First-principles data

CrH3 (space group Pm-3m) was studied in PET-OMat-S (machine-learned potential), where its average volume per atom equals 5.3 Å3/atom. Within rVV10, Kr (space group P6_3/mmc) is found to have a conduction-band effective mass of 0.43 m_e. Experiment gives Kr (solid, Fm-3m) an electron mass of 0.5 m_e (from Wannier series of methyl iodide impurity, impurity absorption spectra). Within DFT (LDA), Mg2Sn3ZnO6 (space group Pm) (remark: doubtful: it includes the strain energy of another functional's geometry) is found to have an E_f of -1.86 eV atom⁻¹. PPt (space group R-3m) was studied in optB88-vdW, where its electronic density of states near the Fermi level (within about 0.2 eV) equals 0.517 states/eV per atom and its mean Fermi speed equals 6.358 10⁵ m/s.